Simulation summary

r²SCAN+rVV10 run on Cs2MgCl4 (#62) finished: stiffness coefficient c44 = 4.2 GPa, stiffness coefficient c55 = 7.1 GPa, stiffness coefficient c66 = 6.6 GPa